First-principles data

Within r2SCAN meta-GGA, N-site O (next to 3 In, 1 Sc and 2 Y) in monoclinic YScInN$_3$ [P2/m] (1 in 12) is found to have a lattice parameter a of 5.769 Å, a b-axis length of 3.327 Å, a lattice parameter c of 8.057 Å, an average distance from the dopant site to its 6 nearest neighbors of 2.386 Å and a relative change in volume per atom of -0.195 %.
Within r2SCAN meta-GGA, Ir-site Rh in rhombohedral Ca$_4$IrO$_6$ [R-3c] (1 in 4) is found to have a lattice parameter a of 9.317 Å, a lattice parameter c of 11.14 Å, an average distance from the dopant site to its 6 nearest neighbors of 2.053 Å and a relative change in volume per atom of -0.112 %.
Within r2SCAN meta-GGA, orthorhombic ordered Ta$_{0.1875}$Nb$_{0.8125}$ [Amm2] is found to have a lattice parameter a of 6.603 Å, a b-axis length of 9.339 Å and a lattice parameter c of 9.348 Å.
orthorhombic Ag$_3$SeF$_2$ [Immm] was studied in r2SCAN meta-GGA, where its lattice parameter a equals 3.445 Å, its b-axis length equals 5.237 Å, its lattice parameter c equals 11.15 Å, its calculated density equals 7.276 g/cm3, its mean nearest-neighbor separation equals 2.415 Å and its minimum interatomic distance equals 2.313 Å.
triclinic Ag$_2$HgSnS$_2$Se$_2$ [P1] was studied in HSE06 hybrid DFT, where its lattice parameter a equals 5.878 Å, its b-axis length equals 5.897 Å, its lattice parameter c equals 7.387 Å, its calculated density equals 5.924 g/cm3, its mean nearest-neighbor separation equals 2.508 Å and its average bond length from Hg to its 4 closest atoms equals 2.642 Å.
Within GGA-PBEsol, Te-site Ge (site 1 of 5) in rhombohedral Ga$_7$Te$_{10}$ [R32] (1 in 20) is found to have a lattice parameter a of 14.23 Å, a lattice parameter c of 17.48 Å, an average distance from the dopant site to its 3 nearest neighbors of 2.461 Å and a relative change in volume per atom of -2.341 %.
rhombohedral FeCuBi$_2$O$_6$ [R3] was studied in r2SCAN meta-GGA (remark: not the ground state; doubtful), where its lattice parameter a equals 5.519 Å and its lattice parameter c equals 13.66 Å.
Within r2SCAN meta-GGA, La-site Lu in orthorhombic La$_2$Pt$_3$GaSi$_4$ [C222] (1 in 6) is found to have a lattice parameter a of 6.023 Å, a b-axis length of 6.034 Å, a lattice parameter c of 9.990 Å, an average distance from the dopant site to its 16 nearest neighbors of 3.229 Å and a relative change in volume per atom of -1.329 %.
Y-site Sc in cubic Y$_4$PdGa$_{12}$ [Im-3m] (12.5% Sc) was studied in r2SCAN meta-GGA, where its lattice parameter a equals 8.548 Å, its average distance from the dopant site to its 12 nearest neighbors equals 2.987 Å and its relative change in volume per atom equals -1.147 %.
In4Se3S [Pm] was studied in HSE06+D3, where its lattice parameter a equals 6.908 Å, its b-axis length equals 3.988 Å, its lattice parameter c equals 8.805 Å, its calculated density equals 5.163 g/cm3, its mean nearest-neighbor separation equals 2.594 Å and its conventional-cell β equals 105.1 degrees.
Within r2SCAN meta-GGA, Al-site Zn (next to 4 Ag and 8 Al) in tetragonal NiAgAl$_3$ [I4mm] (1 in 15) is found to have a lattice parameter a of 2.790 Å, a lattice parameter c of 18.52 Å, an average distance from the dopant site to its 12 nearest neighbors of 2.833 Å and a relative change in volume per atom of -0.680 %.
Within r2SCAN meta-GGA, Sn substituting for Al (site 1 of 3) in La2PdCu3Al4 [P-4m2] (1 in 16) is found to have a lattice parameter a of 4.312 Å, a lattice parameter c of 10.28 Å, an average distance from the dopant site to its 4 nearest neighbors of 2.617 Å and a relative change in volume per atom of 0.890 %.
In-site Fe (site 1 of 7) in monoclinic In$_7$P$_2$As$_3$Sb$_2$ [Cm] (1 in 21) was studied in r2SCAN meta-GGA, where its lattice parameter a equals 7.521 Å, its b-axis length equals 4.337 Å, its lattice parameter c equals 25.15 Å, its average distance from the dopant site to its 4 nearest neighbors equals 2.539 Å and its relative change in volume per atom equals -1.320 %.
Within r2SCAN meta-GGA, As-site Ge (site 2 of 2) in tetragonal Ti$_3$Ni$_4$As$_4$ [I-42m] (1 in 12) is found to have a lattice parameter a of 5.578 Å, a lattice parameter c of 11.05 Å, an average distance from the dopant site to its 4 nearest neighbors of 2.424 Å and a relative change in volume per atom of 0.095 %.
CaMg6Cu6 [P6/mmm] was studied in r2SCAN meta-GGA, where its lattice parameter a equals 5.232 Å and its lattice parameter c equals 9.175 Å.
Mn-site Fe in L12 Mn$_3$Ge (1 in 24) was studied in r2SCAN meta-GGA, where its lattice parameter a equals 3.772 Å, its average distance from the dopant site to its 12 nearest neighbors equals 2.649 Å and its relative change in volume per atom equals -0.631 %.